r²SCAN+rVV10 run on CdF7TlZr (space group Cmcm, No. 63), neutral missing F atom (V_F) (site 4 of 4), supercell size: 40 atoms, reference: pure elements (remark: doubtful: it includes the strain energy of another functional's geometry) finished: energy of formation = 5.74 eV
GGA-PBEsol run on BaSrTe2 (space group P4/mmm, No. 123), neutral missing Te atom (V_Te) (next to 2 Ba and 4 Sr), supercell size: 32 atoms, reference: pure elements finished: energy of formation = 4.02 eV